Calculated properties

According to r²SCAN+rVV10 with HSE06 band edges, a selenium substitutional on chlorine in orthorhombic ScOCl (Pmmn, #59) (remark: further charges may be stable) has a N_unpaired (q = +3) of 0.00, a N_unpaired (q = 0) of 1 and a N_unpaired (q = -1) of 0.00.